When an O atom (bonded to 2 In and 2 Zn; to 2 In, 1 Ga and 1 Zn without the defect; 2.41 Å from the defect) at an O vacancy (charge 0; the missing O was bonded to 1 In and 3 Zn; nearest metals Zn at 1.5 Å, In at 1.9 Å, Zn at 2.3 Å, Zn at 2.5 Å and Zn at 3.7 Å) in amorphous 2:1:2 indium-gallium-zinc oxide is calculated with DFT (r2SCAN) (remark: such values missed their lab check; a learned potential made the glass), the ¹⁷O C_Q is 4.42 MHz and the asymmetry parameter η of the electric field gradient tensor is 0.67. We ran r2SCAN molecular dynamics on the recoil ejection of HfF5 from the surface of fluorinated m-HfO2(-111) (18.3 F/nm²) (outward-normal kick to the whole HfF5 group incl. shared ligands, 3 Hf-O and 7 F-Hf bonds to the surface, Hf 1.78 Å below the highest atom, 1.31 nm² cell, 0 K, one trajectory, 11.4 eV recoil, departing fragment = kicked atoms plus ligands that stayed on them, minus any that broke away) (remark: may be off, as the trajectory didn't conserve energy well) and found that its fragment rise at 20.04 fs is 0.53 angstrom, its fragment rise at 44.04 fs is 1.03 angstrom, its fragment rise at 74.04 fs is 1.53 angstrom, its fragment rise at 109.49 fs is 2.01 angstrom, its fragment rise at 157.51 fs is 2.62 angstrom and its fragment rise at 214.01 fs is 3.00 angstrom. We ran DFT (r2SCAN) on nickel interstitial migration in MoP (space group P-6m2) (remark: not checked against measurements) and found that its Em along [001] is 2.09 eV, its upper bound on the barrier to 3D long-range migration, Em is 3.44 eV and its dissolution energy of Ni at the rate-limiting saddle point (reference: bulk nickel) is 4.19 eV. When the complexation reaction [Ga(C2H8N2)2(H2O)2]³⁺ + C2H8N2 = [Ga(C2H8N2)3]³⁺ + 2 H2O in water (ligand, in any protonation state: ethylenediamine) is calculated with ωB97M-V/SMD//B3LYP-D4 with 12 explicit outer waters (remark: this method missed its lab check; the method's mean absolute error on like measurements is 2.5 log units; a structure keeps a stray imaginary mode), the log K for binding at 25 °C is 9.3 and the standard Gibbs energy of reaction (ΔrG°) at 25 °C is -53.2 kJ mol⁻¹. We ran HSE06-D3(BJ)//r2SCAN+rVV10 on the reaction Fe(CH3)* + 2 F* → Fe vacancy + FeF2(CH3)(g) at a top Fe atom (originally bonded to 5 F) on FeF3(01-12) at its fivefold site (1.33 nm² cell) (remark: not checked against measurements; its electronic state is in doubt) and found that its E_des(etch product) is 3.97 eV. When the 180° domain boundary on (11-20) in wurtzite Al0.667Mg0.167Hf0.167N (armchair inversion domain boundary, single random configuration of 240 sites) is calculated with r2SCAN on r2SCAN+rVV10 geometries (remark: not checked against measurements), the domain-wall energy is 238 mJ/m² and the mean Eb for domain wall motion by one step, wall kept flat is 159 mJ/m². We ran r2SCAN on r2SCAN+rVV10 geometries on a surface O atom (bonded to Si, and to Ti of the adsorbate; 0.2 Å below the adsorbate-free surface's top heavy atom) beside the adsorbed product of the step O-Ti(C5Me5)(OMe)2* + O3 → O-Ti(OMe)2(C5Me5O3)* (earlier: Ti(C5Me5)(OMe)3 binds at O-H and loses OMe as MeOH) on α-cristobalite SiO2(101) with 4.9 single silanols per nm² (coverage 0.61 per nm²) (remark: the product may have lower forms) and found that its initial-state Bader charge of O (no core hole) is -1.41 e and its O Bader charge (core-hole state, incl. hole charge) is -0.83 e. When the gas-phase conversion of TaH2I3 to TaH3I2 via protonolysis by H2 with release of HI is calculated with transition-state theory with Eckart tunneling on ωB97M-V//ωB97X-D3(BJ) (remark: this method missed its lab check on rates), the log₁₀ reaction probability per collision (100 °C, high-pressure limit) is -21.0, the log₁₀ reaction probability per collision (200 °C, high-pressure limit) is -17.1, the log₁₀ reaction probability per collision (300 °C, high-pressure limit) is -14.6 and the log₁₀ reaction probability per collision (400 °C, high-pressure limit) is -12.8. When F on N's site with added H near the interface of SiO2 on the polar faces of GaN (at a depth of 3.2 Å in GaN, measured from interface 1 between its Ga face (0001) and SiO2) is calculated with hybrid DFT (HSE06) (remark: one site in one model; an unsure charge correction; its depth differs with its charge; not checked against measurements), the energy gained by binding H, relative to interstitial H 4.8 Å into GaN, for EF at the GaN valence-band edge is 0.18 eV. When nitrogen in an interstitial position (N_i) in zinc-blende Ge0.5Si0.5 (ordered model, q = +1, n_def = 1×10²⁰ cm⁻³, without phonon-carrier scattering) is calculated with r2SCAN + T-matrix and Boltzmann transport (remark: this method missed its lab check on dopants that give free carriers; rough, as its electronic state depends on the k-points; the real, disordered material conducts heat much less well), the phononic thermal conductivity kph at 200 K is 54.5 W/mK, the phononic thermal conductivity kph at 400 K is 33.8 W/mK and the phononic thermal conductivity kph at 600 K is 26.2 W/mK. When an I atom (bonded to Si, and to Zr of the surface; accepting 2 H bonds from O) of intact adsorbed SiH2I2 on hydroxylated monoclinic ZrO2 (-111) facet with 4.5 μ-OH groups per nm² (coverage = 0.75/nm2) is calculated with r2SCAN ΔSCF on r2SCAN+rVV10 geometries (remark: not checked against measurements; at best metastable, as a reacted form is lower; a bond of the surface opens), the I 3d5/2 BE shift (reference: I attached to Si in SiH2I2 vapor) is -3.04 eV, the initial-state term of ΔEB(I 3d5/2) relative to I attached to Si in SiH2I2 gas is -1.52 eV and the I 3d5/2 BE shift due to final-state effects, referenced to I bound to Si in SiH2I2 vapor is -1.52 eV. We ran RPBE on r2SCAN+rVV10 geometries on a shorted MIM capacitor with a wurtzite Zn0.67Mg0.33O(0001) dielectric and Pd(111) electrodes (MFM stack with abrupt interfaces, single-domain FE of 8 cation layers, lower-fraction cation in ordered zigzag chains, FCC palladium strained to the FE lattice) (remark: not checked against measurements; sensitive to spin) and found that its E⊥ in the film (normal to the film plane, negative if opposing P) is 1.0 MV/cm. We ran PBEsol on r2SCAN+rVV10 geometries on a polar orthorhombic Hf0.5Zr0.5O2(111) thin film (space group Pca2_1) with iridium (111) top and bottom electrodes shorted together (6 cation planes thick, ordered alloy, fcc Ir strained to fit the film, abrupt single-domain model, polarization counted from cubic fluorite, polarized from bottom to top, with one O vacancy just above cation plane 1 from the bottom (by its place in the cubic fluorite), on a site that is threefold in the bulk, one per 45 Å², neutral cell) (remark: not checked against measurements; includes a local reversal of the film's polarization) and found that its uncorrected E_form per vacancy with μ set by O2 at 0 K is 4.11 eV. We ran LAK on r2SCAN geometries on an O atom (bonded to 1 Ga and 3 Zn; 3.32 Å from the defect) at interstitial H (charge -1; as a hydroxyl; nearest metals Ga at 2.3 Å, Zn at 2.4 Å, Zn at 2.6 Å, Zn at 2.7 Å and Zn at 3.0 Å) in amorphous ternary oxide containing gallium and zinc in a mole ratio of 1 to 2 (remark: such values missed their lab check; a learned potential made the glass; metals trap two of the electrons, and in HSE06 such forms are almost never as stable as charge +1; includes a lasting rearrangement of the glass) and found that its ¹⁷O C_Q is -1.84 MHz. When the reaction AlH(CH3)2* → AlH(CH3)* + CH3* on Al-terminated θ-CuAl2(001) precovered with 3.8 (Cp) per nm² (in-plane cell area 1.83 nm²) is calculated with harmonic transition-state theory on RPBE//rev-vdW-DF2 (remark: the surface itself rearranges; an adsorbed state may be short-lived; the barrier may be far too high, as the path may not begin at the reactant's lowest pose; the saddle has no imaginary mode on a rigid slab; the layer rearranges into a higher form than its reference, and a lower one may exist; the search may have missed a lower arrangement of the layer), the decadic logarithm of the forward rate coefficient in s⁻¹ at 200 °C is -11.0, the decadic logarithm of the forward rate coefficient in s⁻¹ at 300 °C is -7.3, the decadic logarithm of the forward rate coefficient in s⁻¹ at 400 °C is -4.7 and the base-10 logarithm of the per-site reverse rate constant in s⁻¹ at 300 °C and unit coverages is 8.1. We ran ωB97M-V//ωB97X-D3(BJ) on the ligand-exchange pathway from ReF6 + AlCl3 to ReClF5 + AlCl2F in the gas phase (remark: not checked against measurements; strong spin-orbit coupling is left out) and found that its transition-state enthalpy (298 K, doublet, step 1 of 2) relative to infinitely separated reactants is -7.9 kJ mol⁻¹.